{"compound": "B1 CdSe", "method": "DFT (PBEsol)", "density of states within about 0.4 eV of the Fermi energy [states/eV per atom]": 0.335}
{"compound": "monoclinic Pt4AuZn10", "space_group": "C2/m", "system": "Au_Pt^{0} (site 1 of 2), calculated in a cell of 45 atoms", "method": "DFT (r2SCAN)", "density of states within about 0.4 eV of the Fermi energy [states/eV per atom]": 0.312}
{"compound": "rhombohedral NaIrPb2O6", "space_group": "R3", "method": "r2SCAN-L", "density of states within about 0.4 eV of the Fermi energy [states/eV per atom]": 0.401}
{"compound": "cubic CuSn2", "space_group": "Fm-3m", "system": "Pb_Sn, 1 in every 16 substituted", "method": "optB88-vdW", "remark": "doubtful", "density of states within about 0.4 eV of the Fermi energy [states/eV per atom]": 0.467}
{"compound": "rhombohedral La3Ir2", "space_group": "R-3", "system": "Sr_La (10-fold site), dopant: Sr, 5.56%", "method": "vdW-DF2", "density of states within about 0.4 eV of the Fermi energy [states/eV per atom]": 0.770}
{"compound": "PdCu3N", "space_group": "Pm-3m", "system": "As substituting for N, 1 in 7", "method": "vdW-DF3-opt1", "density of states within about 0.4 eV of the Fermi energy [states/eV per atom]": 0.138}
{"compound": "monoclinic Mg5Rh6Sn", "space_group": "C2/m", "system": "V_Rh^{0} (next to 6 Mg and 2 Sn), calculated in a cell of 36 atoms", "method": "rev-vdW-DF2", "density of states within about 0.4 eV of the Fermi energy [states/eV per atom]": 0.489}
{"compound": "BaAs", "space_group": "P-1", "method": "DFT (PBEsol)", "density of states within about 0.4 eV of the Fermi energy [states/eV per atom]": 0.236}
{"compound": "hexagonal Mg3Sc3Rh2", "space_group": "P-62m", "system": "V_Mg^{0}, calculated in a cell of 24 atoms", "method": "DFT (r2SCAN)", "density of states within about 0.4 eV of the Fermi energy [states/eV per atom]": 0.667}
{"compound": "tetragonal Fe6Co4PtNi", "space_group": "P4mm", "method": "hybrid DFT (HSE06)", "density of states within about 0.4 eV of the Fermi energy [states/eV per atom]": 0.196, "spin polarization near EF [%]": 9.35, "largest on-site spin moment [μ_B]": 3.523}
{"compound": "4H hexagonal Ag", "system": "Mg_Ag (site 1 of 2), 1 in every 48 substituted", "method": "DFT (r2SCAN)", "density of states within about 0.4 eV of the Fermi energy [states/eV per atom]": 0.253}
{"compound": "Nb2Pd9Sb", "space_group": "P4/mmm", "system": "neutral Pd-on-Nb antisite, 24-atom cell", "method": "hybrid DFT (HSE06)", "density of states within about 0.4 eV of the Fermi energy [states/eV per atom]": 0.359}
{"compound": "cubic NaRhF6", "space_group": "Fm-3m", "system": "O_F, dopant: O, 16.7%", "method": "DFT (PBEsol)", "remark": "doubtful: the average over energy may be far from the value at the Fermi level itself, and can even change the other way", "density of states within about 0.4 eV of the Fermi energy [states/eV per atom]": 0.443}
{"compound": "A15 V3Sb", "method": "optB88-vdW", "density of states within about 0.4 eV of the Fermi energy [states/eV per atom]": 0.898}
{"compound": "PdNi7", "space_group": "P4/mmm", "system": "Cu substituting for Ni (site 2 of 4), 14.3% Cu", "method": "WC", "density of states within about 0.4 eV of the Fermi energy [states/eV per atom]": 1.454, "spin polarization near EF [%]": -54.10, "total spin moment ms of the cell [μ_B]": 3.636, "largest on-site spin moment [μ_B]": 0.684}
{"compound": "TaVB2", "space_group": "Pm", "method": "TASK", "density of states within about 0.4 eV of the Fermi energy [states/eV per atom]": 0.251}
{"compound": "monoclinic PtSTe", "space_group": "C2/m", "system": "Pt_S^{0}, calculated in a cell of 36 atoms", "method": "rVV10", "density of states within about 0.4 eV of the Fermi energy [states/eV per atom]": 0.282}
{"compound": "triclinic TaSn2S4Se2", "space_group": "P1", "system": "V_Sn^{0} (next to 3 S and 3 Se), calculated in a cell of 36 atoms", "method": "rVV10", "density of states within about 0.4 eV of the Fermi energy [states/eV per atom]": 0.228}
{"compound": "tetragonal ScNi2Ge2", "space_group": "I4/mmm", "system": "Y_Sc, 1 in every 5 substituted", "method": "DFT (r2SCAN)", "density of states within about 0.4 eV of the Fermi energy [states/eV per atom]": 0.666}
{"compound": "tetragonal VMoO5", "space_group": "P4/n", "system": "Lu_Mo, 1 in every 4 substituted", "method": "DFT (PBEsol)", "remark": "doubtful: the average over energy may be far from the value at the Fermi level itself, and can even change the other way", "density of states within about 0.4 eV of the Fermi energy [states/eV per atom]": 0.156}
{"compound": "monoclinic Pt5Ni3Si8", "space_group": "Pm", "system": "Co_Ni (site 1 of 3), 1 in every 6 substituted", "method": "HSEsol", "density of states within about 0.4 eV of the Fermi energy [states/eV per atom]": 0.194}
{"compound": "Ta3NbC4", "space_group": "R-3m", "method": "DFT (PBEsol)", "density of states within about 0.4 eV of the Fermi energy [states/eV per atom]": 0.322}
{"compound": "monoclinic MgMn2Pd5", "space_group": "C2/m", "method": "BEEF-vdW", "density of states within about 0.4 eV of the Fermi energy [states/eV per atom]": 0.381, "largest on-site spin moment [μ_B]": 3.864}
{"compound": "orthorhombic Mo4IrPt2Ni", "space_group": "Amm2", "method": "optPBE-vdW", "density of states within about 0.4 eV of the Fermi energy [states/eV per atom]": 0.955}